DFT results

Si dangling bond back-bonded to three N atoms near the interface of Si3N4 on the polar faces of Al0.25Ga0.75N, 1.0 Å into the amorphous Si3N4 from interface 2, the N face, (000-1), of Al0.25Ga0.75N against Si3N4, total charge 0, reaction: Si• + HCl → Si-Cl + H
functional: LC-ωPBE
remark: one path at one site in one model; the dangling bond's spin starts on another atom; not checked against measurements
reaction energy referenced to isolated reactants, with the products fully separated: 0.58 eV

the aqueous cleavage of the Al-P bond of AlCl2(H2O)-PH2 (a cluster model of AlP) by HCl, 3 further explicit waters, etchant at 1 mol/L, its parts already together, a path on which the metal first binds the new group
functional: ωB97M-V/C-PCM//B3LYP-D4
remark: this method missed its lab check; includes the metal's uptake of water; the metal may hold too few waters
relative free energy of the product complex (PC) at 25 °C, with the sum of the isolated reactants set to zero: -101.6 kJ mol⁻¹